Computed values

According to r²SCAN+U, Ca$_2$YCuOs$_4$O$_{14}$ in C2 (remark: the magnetic order is undecided) has a net magnetic moment μ of 0.00 μ_B/atom.
At the r²SCAN level, InTa$_2$N$_2$ in Amm2 shows a formation energy of -1.03 eV/atom.
According to r²SCAN, diiron arsenide(120) in Amm2 has a surface energy σ of 0.64 J/m^2.
According to r²SCAN+D4, AgAl$_4$GeSb$_3$ in P$\bar{4}$3m has a shear modulus G of 31 GPa and an E-modulus of 79 GPa.